Computed values

formula; symmetry; system; functional; remark; result
α-cristobalite SiO2 (101) with silanol number α_OH = 4.9 nm⁻² (single silanols); -; "surface O atom (bonded to Si; accepting an H bond from N, accepting 2 H bonds from O; 0.3 Å below the adsorbate-free surface's top heavy atom) beside reacted N,N'-dimethylacetamidine (turned into C4H11N2 (with H from the slab, with no bond to the surface)), coverage 0.61 × 10¹⁴ cm⁻²"; HSE06 ΔSCF on r2SCAN+rVV10 geometries; "its lab check passed, but had no case like this; other products may be lower"; "core-level O 1s binding energy (from the vacuum level of the adsorbate-free surface, calibrated to one measured line) 535.43 eV; core-level O 1s binding-energy shift (relative to the substrate's own line) -2.52 eV"
gaseous ClOF; -; name: fluorooxochlorine; binary-encounter-Bethe (BEB) theory on Hartree-Fock orbitals with an ωB97M-V threshold; not checked against measurements; "electron-impact ionization rate coefficient (Maxwellian electrons, kT = 2 eV) 5.5e-17 m³/s; electron-impact ionization rate coefficient (Maxwellian electrons, kT = 3 eV) 5.1e-16 m³/s; electron-impact ionization rate coefficient (Maxwellian electrons, kT = 5 eV) 3.9e-15 m³/s; electron-impact ionization rate coefficient (Maxwellian electrons, kT = 10 eV) 2.5e-14 m³/s"
gas-phase MoO2Cl2 + SiCl3 abstraction product complex before separation into MoO2Cl and SiCl4; -; spin doublet; ωB97X-D3(BJ); -; "Mo-Cl distance (bond that the reaction breaks) 2.53 Å; Mo-Cl Mayer bond order (bond that the reaction breaks) 0.41; Si-Cl distance (bond that the reaction forms) 2.10 Å; Si-Cl Mayer bond order (bond that the reaction forms) 0.97"
C dangling bond on a top-layer C_Si antisite back-bonded to three C atoms near the polar-face SiO2/4H-SiC interface (model 4); -; 0.9 Å into the 4H-SiC from interface 1, the Si face, (0001), of 4H-SiC against SiO2, total charge 0, reaction: C-H + HF → C-F + H2; r²SCAN; "one path at one site in one model; an end point may not be fully relaxed; not checked against measurements"; reaction energy (final less initial state) 0.98 eV
conversion of H2O and Ge(OH)3(SiH3) to Ge(OH)4 and SiH4 in an aqueous medium; -; 1 mol dm⁻³ in pure water, undissociated forms, no explicit solvent; DLPNO-CCSD(T)/CBS//B3LYP-D4 plus ωB97M-V/SMD solvation; checked against only a few measurements; Gibbs energy of reaction at 25 °C -27.9 kJ/mol
deposition of MoSi2(s) from MoCl4(g) and 8 SiH3Cl(g), releasing 6 SiCl2(g) and 12 H2(g); -; -; RPBE//rev-vdW-DF2; this method missed its lab check, putting depositions too far uphill; "electronic reaction energy 4.26 eV; reaction free energy with each gas at 1 bar (200 °C) -1.47 eV; reaction free energy with each gas at 1 bar (300 °C) -2.52 eV; reaction free energy with each gas at 1 bar (400 °C) -3.59 eV"
amorphous mixed oxide of indium, gallium and zinc in the atomic proportions 2:1:2; -; "O atom (of a hydroxyl; neighbours In at 2.21 Å (which has 6 O), In at 2.32 Å (6 O), In at 2.34 Å (5 O); H at 0.993 Å; 0.99 Å from the defect) at interstitial H (charge +1; as a hydroxyl; nearest metals In at 2.5 Å, Ga at 2.7 Å, In at 2.7 Å, In at 2.9 Å and Ga at 2.9 Å), 1 eV broadening, energies calibrated against the measured ZnO peak"; r2SCAN with half a core hole; "such values missed their lab check; a learned potential made the glass"; "onset of the O K-edge absorption (where the cross-section reaches 0.25 Mb) 533.18 eV; centroid of the O K-edge absorption (over 528 to 548 eV) 539.68 eV; peak energy of the O K-edge absorption (1st of 2 peaks) 534.7 eV; peak energy of the O K-edge absorption (2nd of 2 peaks) 540.2 eV"
AlH(CH3)2I on the Al/Sc-terminated (111) surface of Al3Sc; -; -; rev-vdW-DF2; "this method missed its lab check; some starts fell apart, so it may be short-lived"; formation energy (against Al(s), CH4(g), HI(g) and H2(g)) -1.47 eV
amorphous mixed oxide of indium, gallium and zinc in the atomic proportions 4:1:1; -; "O atom (neighbours In at 2.11 Å (which has 5 O), In at 2.15 Å (5 O), In at 2.19 Å (6 O); 2.65 Å from the defect) at an O vacancy holding one H (charge 0; as H on metal; the missing O was bonded to 3 In and 1 Zn; nearest metals In at 1.9 Å, Ga at 1.9 Å, In at 2.5 Å, In at 3.0 Å and Zn at 3.0 Å)"; LAK on r2SCAN geometries; "a learned potential made the glass; the structure isn't a minimum in HSE06; it may ionize in a larger cell; this form is never the stable one in HSE06"; "net s spin on the atom (in its PAW sphere) 0.004 electrons; net p spin on the atom (in its PAW sphere) 0.073 electrons"
H/Si(001)-(2×1), H-covered everywhere but the reaction site; -; reaction AsH2C(CH3)3(g) → AsHC(CH3)3* + H* (dissociative adsorption) at the two atoms of one dimer (bare Ge and bare Ge), 2.36 nm² simulation cell; RPBE//r2SCAN+rVV10; r2SCAN+rVV10 missed its lab check on barriers; "activation barrier (from the adsorbed state) 0.59 eV; transition-state energy (relative to the separated reactants) 0.30 eV; reverse barrier 1.24 eV"
the reaction MoCl2* → MoCl* + Cl* on Mo(321); -; -; optB88-vdW//rev-vdW-DF2; the same calculation in rev-vdW-DF2 missed its lab check; activation barrier from the adsorbed reactant 0.17 eV
the gas-phase dissociation BF(OH) → BF + OH; -; -; r2SCAN-D4//ωB97X-D3(BJ); not checked against measurements; bond dissociation energy at 0 K 4.35 eV
a shorted capacitor of tetragonal (P4mm) KNbO3 (001) between Ir(001) electrodes; -; 17 cation planes thick, ending in NbO2, fcc Ir strained to fit the film, abrupt single-domain model; HSE06 band edges on the r2SCAN+rVV10 line-up; "this method missed its lab check; sensitive to the k-mesh; carriers spilled into the film in r2SCAN+rVV10, so barriers and fields reflect a pinned band edge, not the interface"; "electron barrier (interface that the polarization points away from) 0.44 eV; electron barrier (interface that the polarization points toward) -0.31 eV; hole barrier (interface that the polarization points away from) 2.47 eV; hole barrier (interface that the polarization points toward) 3.21 eV"
amorphous Si3N4 surface with 4.3 NH2 nm⁻² and 4.3 NH nm⁻²; -; "reaction [C2H3O2]* + HfCl4 → Cl* + [C2H3O2]HfCl3 at a full inhibitor layer of acetic acid (bound by AcOH + NH2* → C2H3O2* + NH3; 4.3 per nm²), 1.16 nm² periodic slab, gas held at 10 Pa"; transition-state theory on optB88-vdW//r2SCAN+rVV10; "not checked against measurements; its edge-sharing tetrahedra may be unusually reactive; one patch of a glass that a learned potential made; the slab has a lower form; with estimated vibrations"; log10 of the rate constant of the reaction from the adsorbed state in s⁻¹ (250 °C) -13.7
bare Ru(0001) slab; -; "reaction Ru(EtCp)2 → C14H17Ru* + H* (by C-H scission; Ru(EtCp)2 = bis(ethylcyclopentadienyl)ruthenium) at a full inhibitor layer of 1,2-ethanedithiol (bound by ethanedithiol → C2H5S2* + ½ H2; 3.2 per nm²), 1.57 nm² periodic slab model"; r2SCAN+rVV10; the inhibitors move aside, over an unknown barrier; "reacting C-H distance at the transition state 1.55 Å; reacting H-Ru distance at the transition state 1.73 Å; reacting C-Ru distance at the transition state 2.20 Å"
H3PO4-induced splitting of Y(OH)F(H2O)-OY(OH)2(H2O) (Y2O3 model cluster) at its Y–O bond under aqueous conditions; -; with 3 extra explicit water molecules and 1 M etchant, route where the new group first attaches to the metal; ωB97M-V/C-PCM//B3LYP-D4; "this method missed its lab check; includes the metal's uptake of water; the metal may hold too few waters; forms with a further bridge, which can be much lower, were left out"; Gibbs energy of the product complex relative to the separated reactants (25 °C) -180.4 kJ/mol
α-Al2O3; No. 167; pair made of O-site C and an O-site vacancy, charge +1, spin 1/2, about C1 symmetry, nucleus: O with 4 Al at 1.87 to 1.98 Å, 2.82 Å from the atom with the most spin; r2SCAN on HSE06 geometries; in a test radical the isotropic part was over 25% off the all-electron value; "isotropic ¹⁷O hyperfine coupling a -10.4 MHz; axial ¹⁷O hyperfine coupling b (A∥ = a + 2b) -3.23 MHz"
isolated Li⁰–Ta⁰ atom pair; -; state: lowest found, energy reference: free atoms; scalar-relativistic CCSD(T); "not checked against measurements; lacks spin-orbit coupling, which matters here"; "interaction energy (1.3 Å apart) 7.995 eV; interaction energy (1.4 Å apart) 5.415 eV; interaction energy (1.5 Å apart) 3.788 eV; interaction energy (1.6 Å apart) 2.729 eV; interaction energy (1.8 Å apart) 1.167 eV; interaction energy (2 Å apart) 0.004 eV"
splitting of CH3OH* into CH3* and OH* on the NiSi2(111) surface with silicon as the outermost layer; -; -; harmonic transition-state theory on RPBE//rev-vdW-DF2; -; "log10 of the forward rate constant in s⁻¹ (200 °C) 6.2; log10 of the forward rate constant in s⁻¹ (300 °C) 7.6; log10 of the forward rate constant in s⁻¹ (400 °C) 8.6; log10 of the backward rate constant in s⁻¹ (300 °C, per site at unit coverages) -11.6; log10 of the reaction probability per collision from the gas (300 °C) -9.1"
the gas-phase ion-pair formation e⁻ + GeH2(AsH3) → GeH(AsH3)⁺ + H⁻ + e⁻; -; -; PBE0-D3(BJ)//ωB97X-D3(BJ); not checked against measurements; thermochemical threshold energy at 0 K 9.03 eV
TiAl3; No. 139; F interstitial migration; r²SCAN; not checked against measurements; "migration barrier for diffusion in three dimensions (without zero-point energy) 0.69 eV; migration barrier for diffusion in three dimensions (with zero-point energy) 0.68 eV"
the gas-phase protolysis CuCl + (CH3)3CNH2 → Cu((CH3)3CNH) + HCl; -; -; collision-limit rate theory on ωB97M-V//ωB97X-D3(BJ); "this method missed its lab check on rates; no saddle was found, and the real rate may be far lower; the pair may be trapped as a complex"; "log10 of an upper bound on the reaction probability per collision (100 °C, high-pressure limit) -19.8; log10 of an upper bound on the reaction probability per collision (200 °C, high-pressure limit) -15.7; log10 of an upper bound on the reaction probability per collision (300 °C, high-pressure limit) -13.0; log10 of an upper bound on the reaction probability per collision (400 °C, high-pressure limit) -11.1"
(benzene)(1,3-cyclohexadiene)ruthenium adsorbed on amorphous Si2N2O with 1.7 NH2, 3.4 OH and 3.4 NH per nm²; -; associative (non-dissociative) adsorption at 0.85 nm⁻²; r2SCAN+rVV10; "one small patch, and a learned potential made the glass; the surface is metastable, as it has a lower form"; "net Bader charge on the adsorbate 0.02 e; vacuum level shift on adsorption -0.08 eV"
gaseous Si(CH2SiMe3)Cl3; -; -; PBE0-D3(BJ); -; "Si-C distance (centre to ligand) 1.830 Å; Si-Cl distance (centre to ligand) 2.044 Å; intrinsic atomic orbital charge on the central Si 1.16 e; Bader charge on the central Si 2.91 e"